Calculated properties

We ran GGA-PBEsol on ordered Mg0.5Zn0.5O (010) (Pmc21, no. 26) (film 5.6 angstroms in thickness) and found that its electron affinity χ is 3.40 eV.
When the (010) surface of LiBC5 (Amm2) (11.5 Å film) is calculated with GGA-PBE, the calculated minimum direct energy gap is 1.137 eV.
We ran GGA-PBEsol on Cd2ZnS2Te (P1, no. 1) and found that its volume per atom is 25.6 Å³/atom.
We ran r2SCAN meta-GGA on an As substitutional on S (As(S)) (site 1 of 5) in ordered Mg0.4Zn0.6S (Cm, no. 8) (1-in-15 replacement) and found that its cell parameter a is 6.801 Å, its unit-cell parameter b is 3.851 Å, its unit-cell parameter c is 16.23 Å, its average bond length at the dopant site (4 nearest neighbors) is 2.518 Å and its relative variation of the volume per atom is 1.280 %.
When In2GaAs3 (11-20) (P3m1, no. 156) (film 4.2 angstroms in thickness) is calculated with PBE+D3(BJ) (remark: doubtful: it includes the strain energy of another functional's geometry), the specific surface energy is 0.56 J m-2.
When GaAl2NAs2 (Imm2, no. 44) is calculated with GGA-PBE, the ΔH_f is -0.45 eV per atom.
When AlIn3P2O10 (P1, no. 1) is calculated with GGA-PBEsol (remark: doubtful), the electron band mass is 1.06 m_0.
We ran DFT-LDA on beta-nickel monoaluminide (110) (film 6.0 angstroms in thickness) (remark: doubtful: the k-mesh, or the interpolation on it, may be too coarse) and found that its density of electronic states g(E) within roughly 0.2 eV on either side of the Fermi level is 0.455 states/eV per atom.
When the (110) surface of L10 CoNi (P4/mmm) (3.4 Å film) is calculated with DFT-LDA, the density of electronic states g(E) within roughly 0.2 eV on either side of the Fermi level is 1.504 states/eV per atom, the spin polarization near the Fermi level is -70.30 % and the largest on-site spin moment is 1.749 μ_B.
We ran r2SCAN+D3(BJ) on a sheet of CdCl2 (P-4m2) (1 layer) and found that its electron affinity χ is 4.01 eV.
When the (11-20) surface of Zn5S2Se2Te (R3m) (8.1 Å film) is calculated with GGA-PBE, the valence band maximum below the vacuum level is 5.55 eV.
We ran GGA-PBEsol on Nb3CN2 (C2/m, no. 12) and found that its shortest interatomic distance is 2.159 Å.